crystal, system, method, remark, change in the ideal tensile strength from the clean boundary's [%]
substitutional Bi at the Σ5(210)[001] symmetric tilt grain boundary in fcc Al, "one Bi atom per 0.18 nm² of boundary, pulled along its normal at 0 K with the lateral lattice held, 32-site bicrystal 4.0 Å across at its narrowest with boundaries 15 Å apart", RPBE, not checked against measurements, -48.1
Si substituting for Mo at the Σ9 (114)[1-10] symmetric tilt grain boundary in bcc Mo, "one Si atom per 0.21 nm² of boundary, pulled along its normal at 0 K with the lateral lattice held, 36-site bicrystal 4.5 Å across at its narrowest with boundaries 14 Å apart", DFT-PBEsol, not checked against measurements; too small to tell from the scatter between runs, -7.4